{"compound": "Al/Ru-terminated RuAl(110) with one Al atom 4.2 Å below the surface replaced by Ti", "method": "rev-vdW-DF2", "remark": "this method missed its lab check on pure metals", "substitutional energy of Ti at the Al site (μ_Ti and μ_Al from the pure solids) [eV]": -0.64}
{"compound": "Si_Rh in Rh(100) (site depth 3.7 Å)", "method": "BEEF-vdW on rescaled rev-vdW-DF2 geometries", "remark": "the same calculation in rev-vdW-DF2 missed its lab check on pure metals", "substitutional energy of Si at the Rh site (μ_Si and μ_Rh from the pure solids) [eV]": -1.10}
{"compound": "substitutional Pt on the Ti site 1.0 Å below the Si-terminated C49-TiSi2(021) surface", "system": "axes a < c < b", "method": "BEEF-vdW on rescaled rev-vdW-DF2 geometries", "remark": "the same calculation in rev-vdW-DF2 missed its lab check on pure metals; the real surface would probably be partly covered by its own adatoms", "substitutional energy of Pt at the Ti site (μ_Pt and μ_Ti from the pure solids) [eV]": 0.80, "energy of segregation from the corresponding site 4.5 Å deep to this site (negative if favorable) [eV]": -1.71}
{"compound": "substitutional Mo at a lattice site 0.8 Å below the stepped Ru(10-15) surface", "method": "r²SCAN+rVV10 on rescaled rev-vdW-DF2 geometries", "remark": "the same calculation in rev-vdW-DF2 missed its lab check on pure metals", "substitutional energy of Mo at the Ru site (μ_Mo and μ_Ru from the pure solids) [eV]": -0.39, "energy of segregation from the corresponding site 3.9 Å deep to this site (negative if favorable) [eV]": -0.05}
{"compound": "W in place of one Ni atom 4.0 Å below the Ni/Si-terminated NiSi(111) surface", "system": "axes b < a < c", "method": "BEEF-vdW on rescaled rev-vdW-DF2 geometries", "remark": "the same calculation in rev-vdW-DF2 missed its lab check on pure metals", "E_sub (W from W(s), Ni to FM Ni(s)) [eV]": 1.80}
{"compound": "substitutional N at the Mo site 1.1 Å below the Si-terminated (112) surface of tetragonal MoSi2", "system": "N relaxes off the site", "method": "RPBE on rescaled rev-vdW-DF2 geometries", "remark": "the same calculation in rev-vdW-DF2 missed its lab check on pure metals", "reaction energy of N-for-Mo substitution by NH3 gas, with 3/2 H2(g) and solid Mo as by-products [eV]": 3.35, "energy of segregation from the corresponding site 5.0 Å deep to this site (negative if favorable) [eV]": -1.96}
{"compound": "Sn substituting for one Si atom at a depth of 3.8 Å in Co/Si-terminated CoSi2(110)", "method": "rev-vdW-DF2", "remark": "this method missed its lab check on pure metals", "formation energy of substitutional Sn on the Si site (relative to bulk solid α-Sn and Si) [eV]": 1.63}
{"compound": "Al/Co-terminated CoAl(110) with one Al atom 4.1 Å below the surface replaced by Ag", "method": "RPBE on rescaled rev-vdW-DF2 geometries", "remark": "the same calculation in rev-vdW-DF2 missed its lab check on pure metals", "substitutional energy of Ag at the Al site (μ_Ag and μ_Al from the pure solids) [eV]": 2.89}
{"compound": "one Mg atom in Mo(110) (substitutional site, top surface layer)", "method": "BEEF-vdW on rescaled rev-vdW-DF2 geometries", "remark": "the same calculation in rev-vdW-DF2 missed its lab check on pure metals", "substitutional energy of Mg at the Mo site (μ_Mg and μ_Mo from the pure solids) [eV]": -0.43, "energy of segregation from the corresponding site 4.4 Å deep to this site (negative if favorable) [eV]": -1.18}
{"compound": "Co/Si-terminated CoSi(100) with one Co atom 0.1 Å below the surface replaced by Ag", "method": "rev-vdW-DF2", "remark": "this method missed its lab check on pure metals; the clean slab may be magnetic", "E_sub (Ag from Ag(s), Co to FM Co(s)) [eV]": 0.67}
{"compound": "Mo_Cu in Cu(100) (site depth 1.8 Å)", "method": "RPBE on rescaled rev-vdW-DF2 geometries", "remark": "the same calculation in rev-vdW-DF2 missed its lab check on pure metals", "substitutional energy of Mo at the Cu site (μ_Mo and μ_Cu from the pure solids) [eV]": 1.71, "energy of segregation from the corresponding site 5.4 Å deep to this site (negative if favorable) [eV]": 0.01}
{"compound": "Mg in place of one Nb atom 3.3 Å below the Si-terminated NbSi2(10-12) surface", "method": "rev-vdW-DF2", "remark": "this method missed its lab check on pure metals", "substitutional energy of Mg at the Nb site (μ_Mg and μ_Nb from the pure solids) [eV]": 2.49, "energy of segregation from the corresponding site 4.1 Å deep to this site (negative if favorable) [eV]": -0.34}